At the OFR2 level, PtCu3 [Pm-3m] shows a D(E) averaged from about 0.4 eV below to about 0.4 eV above EF of 0.508 states/eV per atom. According to HSEsol, Hf5Si3 [P6_3/mcm] has a D(E) averaged from about 0.4 eV below to about 0.4 eV above EF of 0.354 states/eV per atom. According to r2SCAN-L, Ba2ZrCrO6 [I4/mmm] has a D(E) averaged from about 0.4 eV below to about 0.4 eV above EF of 0.327 states/eV per atom, a spin polarization near the Fermi level of 99.78 % and a largest single-site spin moment (m_max) of 1.978 μ_B. At the DFT-PBEsol level, a neutral vacancy on the yttrium sublattice (site 3 of 3) in Y5S7 [C2/m] (36 atoms per supercell) shows a D(E) averaged from about 0.4 eV below to about 0.4 eV above EF of 0.018 states/eV per atom. According to WC, a tin-on-gallium substitution in Ta2MoGa [P4/mmm] (1/8 substitution) has a D(E) averaged from about 0.4 eV below to about 0.4 eV above EF of 0.604 states/eV per atom. According to v2-sregTM, Ca3AuIn3SiGe [P-6] has a D(E) averaged from about 0.4 eV below to about 0.4 eV above EF of 0.233 states/eV per atom. At the DFT-r2SCAN level, BaRh2In [R-3m] shows a D(E) averaged from about 0.4 eV below to about 0.4 eV above EF of 0.673 states/eV per atom. According to DFT-r2SCAN, Hf6In5Sb [Cmmm] has a D(E) averaged from about 0.4 eV below to about 0.4 eV above EF of 0.556 states/eV per atom. According to DFT (LDA), ordered YAs0.25Sb0.75 [Cmmm] has a D(E) averaged from about 0.4 eV below to about 0.4 eV above EF of 0.162 states/eV per atom. According to optB86b-vdW, an oxygen-on-sulfur substitution in 2H-tantalum disulfide (1/16 substitution) (remark: doubtful: the cells may differ in a second way, such as a distortion that only some of them made, so their differences needn't come from the stated change) has a D(E) averaged from about 0.4 eV below to about 0.4 eV above EF of 0.612 states/eV per atom. At the optPBE-vdW level, Au4AgCu2Sn5 [P3m1] shows a D(E) averaged from about 0.4 eV below to about 0.4 eV above EF of 0.389 states/eV per atom. At the r2SCAN+D3(BJ) level, LaIr2Zn2B [P4/mmm] shows a D(E) averaged from about 0.4 eV below to about 0.4 eV above EF of 0.261 states/eV per atom. According to DFT-HSE06, a lithium-on-hafnium substitution in rock salt hafnium carbide (1/16 substitution) has a D(E) averaged from about 0.4 eV below to about 0.4 eV above EF of 0.202 states/eV per atom. According to DFT-PBEsol, a niobium-on-indium substitution in rock salt indium arsenide (1/16 substitution) has a D(E) averaged from about 0.4 eV below to about 0.4 eV above EF of 0.442 states/eV per atom. At the r2SCAN+SOC level, a neutral vacancy on the hafnium sublattice (next to 2 Ga, 2 Hf and 10 Zn) in Hf2Zn3Ga [Pmm2] (36 atoms per supercell) shows a D(E) averaged from about 0.4 eV below to about 0.4 eV above EF of 0.423 states/eV per atom. At the mBEEF level, a magnesium-on-scandium substitution (12-fold site) in Sc5Pd4Si6 [C2/m] (1/10 substitution) shows a D(E) averaged from about 0.4 eV below to about 0.4 eV above EF of 0.321 states/eV per atom. According to DFT-PBEsol, Ba6Pt2Au [P-31m] has a D(E) averaged from about 0.4 eV below to about 0.4 eV above EF of 0.651 states/eV per atom. According to vdW-DF2, Hf6Zn7 [R-3m] has a D(E) averaged from about 0.4 eV below to about 0.4 eV above EF of 0.855 states/eV per atom. At the DFT-HSE06 level, MgFe4Sn6 [I-42m] shows a D(E) averaged from about 0.4 eV below to about 0.4 eV above EF of 0.336 states/eV per atom, a spin polarization near the Fermi level of 2.10 % and a largest single-site spin moment (m_max) of 2.792 μ_B. At the vdW-DF-C09 level, In3Au3PdSn2 [P3m1] shows a D(E) averaged from about 0.4 eV below to about 0.4 eV above EF of 0.356 states/eV per atom. According to DFT-PBEsol, Co4Pt3Pd [P4/mmm] has a D(E) averaged from about 0.4 eV below to about 0.4 eV above EF of 1.184 states/eV per atom, a spin polarization near the Fermi level of -59.37 % and a largest single-site spin moment (m_max) of 1.886 μ_B. According to rVV10, NbSe2 (niobium diselenide) [P6_3/mmc] (remark: doubtful: the cell's symmetry or starting geometry may have kept it from a lower structure) has a D(E) averaged from about 0.4 eV below to about 0.4 eV above EF of 0.653 states/eV per atom. At the DFT-PBEsol level, Au7CuAl2 [I4/mmm] shows a D(E) averaged from about 0.4 eV below to about 0.4 eV above EF of 0.316 states/eV per atom. At the DFT (LDA) level, AgCu5Sn2 [Pmm2] shows a D(E) averaged from about 0.4 eV below to about 0.4 eV above EF of 0.255 states/eV per atom. At the DFT-r2SCAN level, a neutral vacancy on the tin sublattice in MgSc2Pd4Sn [R-3m] (32 atoms per supercell) shows a D(E) averaged from about 0.4 eV below to about 0.4 eV above EF of 0.491 states/eV per atom. According to r2SCAN+D3(BJ), ordered TaMo0.5W0.5S4 [Pmm2] has a D(E) averaged from about 0.4 eV below to about 0.4 eV above EF of 0.414 states/eV per atom, an isotropic shear modulus μ (Hill approximation) of 36.29 GPa, an isotropic Young's modulus in the Voigt–Reuss–Hill (VRH) scheme of 90.20 GPa, an E_mix (ref. TaMoS4 and TaWS4, both Pmma) of -0.052 meV/atom and a ν (Hill average) of 0.243. According to rVV10, a vanadium-on-niobium substitution (site 2 of 3) in Nb3WS8 [Cm] (1/9 substitution) has a D(E) averaged from about 0.4 eV below to about 0.4 eV above EF of 0.480 states/eV per atom, a spin polarization near the Fermi level of -9.58 % and a largest single-site spin moment (m_max) of 1.130 μ_B. According to HISS, a germanium-on-carbon substitution (site 2 of 4) in TiNb7Al4C4 [P3m1] (25% Ge doping) has a D(E) averaged from about 0.4 eV below to about 0.4 eV above EF of 0.335 states/eV per atom. At the DFT-r2SCAN level, Ti3NbCo4Si4 [Pm] shows a D(E) averaged from about 0.4 eV below to about 0.4 eV above EF of 0.614 states/eV per atom and an E_mix (ref. NbCoSi and TiCoSi, both R-3m) of -0.123 meV/atom. According to DFT-HSE06, an oxygen-on-phosphorus substitution in Zr5Pb3P [P6_3/mcm] (1/4 substitution) has a D(E) averaged from about 0.4 eV below to about 0.4 eV above EF of 0.414 states/eV per atom. At the r2SCAN+SOC level, ScIrAu2 [P4/mmm] shows a D(E) averaged from about 0.4 eV below to about 0.4 eV above EF of 0.184 states/eV per atom. According to DFT-PBEsol, a cobalt-on-silicon substitution in NiSi (nickel monosilicide) [Pmmn] (6.25% Co doping) has a D(E) averaged from about 0.4 eV below to about 0.4 eV above EF of 0.313 states/eV per atom, a spin polarization near the Fermi level of -12.82 %, a total spin magnetic moment of the cell of 1.056 μ_B and a largest single-site spin moment (m_max) of 0.803 μ_B.